DFT results

Zr2CBi2 (R-3m) by r²SCAN+rVV10 -> permittivity at 633 nm (ε1) -2.4, permittivity at 633 nm (ε2) 21
BaPd2SnAs (P4/nmm) by r2SCAN -> electrons per atom (filled shells, Sn 5p) 2.8, band centre from the Fermi level (filled shells, Sn 5p) -2.87 eV, electrons per atom (filled shells, As 4s) 1.7, band centre from the Fermi level (filled shells, As 4s) -11.12 eV, electrons per atom (filled shells, As 4p) 3.9, band centre from the Fermi level (filled shells, As 4p) -3.21 eV
K2AgIn3F12 (R-3m) by HSE06 -> calculated least direct gap 4.41 eV, calculated band gap with spin-orbit coupling 4.25 eV, calculated least direct gap with spin-orbit coupling 4.25 eV
RbLiNbF6 (P-31c) by r2SCAN -> electron mass (in the ab plane) 32 m_e
Y5NiPb3 (P63/mcm) by r2SCAN -> colour CIELAB (L*) 74, colour CIELAB (a*) 0.00, colour CIELAB (b*) -4, colour CIELAB (C*) 4
Gd2Fe17C3 (R-3m) by r2SCAN -> states at the Fermi level 0.50 per eV per atom
Ca2Ga3Si (Pmm2) by r2SCAN -> elastic constant (C44) 32.0 GPa, elastic constant (C55) 64.2 GPa, elastic constant (C66) 32.2 GPa
Sr3CrSbO7 (I4mm) by GW (G0W0 from r²SCAN) -> calculated least direct gap 1.87 eV, calculated band gap with spin-orbit coupling 1.52 eV, quasiparticle weight at valence top 0.72, quasiparticle weight at conduction bottom 0.81
KCrP2SeS6 (C2) by HSE06 -> calculated band gap 3.04 eV
PbAcAgS3 (P21/m) by r²SCAN+rVV10 -> energy above hull 66 meV/atom, cohesive energy 4.51 eV/atom, density 6.81 g/cm³, formation energy with spin-orbit coupling -1.236 eV/atom
CaCu2O4 (I41/a) by r²SCAN+SOC -> valence spin splitting 0.00 meV, valence spin splitting coefficient α 0.00 eV Å, conduction spin splitting 0.00 meV, conduction spin splitting coefficient α 0.00 eV Å
half-Heusler GdPtSb by r2SCAN -> electron effective mass 0.06 electron masses